Computed values

r²SCAN+rVV10 gives Si2Cl6 adsorbed on Si(100)-(2×1):H with one H per dimer atom (1.18 nm² cell) (remark: not checked against measurements) an adsorption energy for molecular (undissociated) adsorption, negative if favorable of -0.46 eV.
rev-vdW-DF2//r²SCAN+rVV10 gives tricarbonyl(trimethylenemethane)ruthenium adsorbed on a full inhibitor layer of butanoic acid (bound by nPrCOOH + NH2* → C4H7O2* + NH3; 4.3 per nm²), less one molecule per cell, on NH₂/NH-terminated amorphous Si₃N₄ (4.3 NH₂/nm², 4.3 NH/nm²) (1.16 nm² cell) (remark: not checked against measurements; one patch of a glass that a learned potential made; the slab has a lower form) an adsorption energy for molecular (undissociated) adsorption, negative if favorable of -0.54 eV.
r²SCAN+rVV10 gives 1-octanethiol adsorbed on bare (0001) face of ruthenium (1.57 nm² cell) (remark: crowded by its periodic images) an adsorption energy for molecular (undissociated) adsorption, negative if favorable of -2.66 eV.
rev-vdW-DF2//r²SCAN+rVV10 predicts that SiH2I2 adsorbed on a full inhibitor layer of butanethiol (bound by BuSH → C4H9S* + ½ H2; 6.1 per nm²) on bare (111) face of copper (1.48 nm² cell) (remark: not checked against measurements) has an adsorption energy for molecular (undissociated) adsorption, negative if favorable of -0.29 eV.
ωB97M-V//r²SCAN+rVV10 predicts that H2 adsorbed on hydroxylated monoclinic ZrO2(-111), with 4.5 bridging OH per nm², carrying the product of O-H* + Ru(EtCp)2 → O-Ru(EtCp)* + EtCpH (1.33 nm² cell) (remark: not checked against measurements; the precursor's own reaction is doubtful) has an adsorption energy for molecular (undissociated) adsorption, negative if favorable of -0.22 eV.
optB88-vdW//r²SCAN+rVV10 gives Hf(NO3)4 adsorbed on amorphous TiO₂ with 4.1 OH/nm² (1.46 nm² cell) (remark: not checked against measurements; one patch of a glass that a learned potential made) an adsorption energy for molecular (undissociated) adsorption, negative if favorable of -1.72 eV.
r²SCAN+rVV10 gives tetrakis(dimethylamido)hafnium adsorbed on a full inhibitor layer of trimethoxy(propyl)silane (bound by Si(nPr)(OMe)3 + H* → SiC5H13O2* + CH4O; 2.5 per nm²) on amorphous HfO₂ with 6.7 OH/nm² (1.19 nm² cell) (remark: not checked against measurements; one patch of a glass that a learned potential made) an adsorption energy for molecular (undissociated) adsorption, negative if favorable of -0.69 eV.
optB88-vdW//r²SCAN+rVV10 gives tricarbonyl(2,3-dimethylbutadiene)ruthenium adsorbed on a full inhibitor layer of bis(dimethylamino)dimethylsilane (bound by SiMe2(NMe2)2 → SiC4H12N* + C2H6N*; 1.1 per nm²), less one molecule per cell, on clean (100) surface of TiN (1.78 nm² cell) (remark: not checked against measurements) an adsorption energy for molecular (undissociated) adsorption, negative if favorable of -1.50 eV.